DFT results

Crystal; Space group; Case; Theory; CBM depth below vacuum [eV]
CaSnF6; Fm-3m; (001) surface, 4.2 Å film; LDA; 3.8
tetragonal BiOCl; -; atomically thin sheet, 1 layer; PBE0@PBE; 4.0
antifluorite K2Po(111); -; 14.3 Å film; PBEsol; 1.9
Cd3S2Se; Fdd2; (010) surface, 18.8 Å film; HSE06; 4.3